Computed values

Crystal, Space group, Case, Theory, Remark, Result
Li5AsO, F-43m, -, GGA-PBEsol, -, direction-averaged hole mass mh (harmonic mean) 0.222 m_e
ZnIn2S4, -, freestanding sheet, HSE06+D3(BJ), -, calculated minimum vertical band gap 0.184 eV
Mn5Fe5B4Si2, Cm, (001) in-plane biaxial strain of -1%, PET-OMat-S (machine-learned potential), -, strain energy Es 2.391 meV atom⁻¹; mean in-plane stress (negative in compression) -3.872 GPa
AgCo, P-6m2, -, MACE-MPA-0 (machine-learned potential), -, C44 34.65 GPa
stishovite (SiO2), P42/mnm, -, rigid-ion Morse (force field), -, total energy with respect to the C2/c structure 213.2 meV atom⁻¹
TaWC2, C2/m, +3% shear strain between [001] and [010], GGA-PBEsol, -, DOS within ~0.4 eV of EF 0.387 states/eV per atom; strain energy Es 3.468 meV atom⁻¹; shear stress 3.875 GPa
ZnCdSeTe, Pmm2, [010] axis strained uniaxially by -1%, HSEsol, -, calculated minimum vertical band gap 1.478 eV
KNaSe, F-43m, -, r²SCAN, without LO-TO splitting, highest Γ-point phonon frequency 159 1/cm